First-principles data

- zinc-blende aluminum arsenide [F-43m, cubic], germanium dopant on an arsenic site, defect charge +1, spin magnetic moment 2 μ_B: DFT (PBEsol) (remark: rough, as its electronic state depends on the k-points) shortest Ge–Al distance around Ge (×3) 2.47 Å, distance between Ge and its 4th closest Al neighbour 2.50 Å